Computed values

Calculations on NaNbO3 in Pmc21, #26 with DD-r2SCANH with spin-orbit coupling yield a DD-r2SCANH minimum direct gap minus fundamental gap of 0.00 eV.
With DD-r2SCANH with spin-orbit coupling, we obtain for clinopyroxene ZnSiO3 in C2/c, #15 a DD-r2SCANH minimum direct gap minus fundamental gap of 0.15 eV.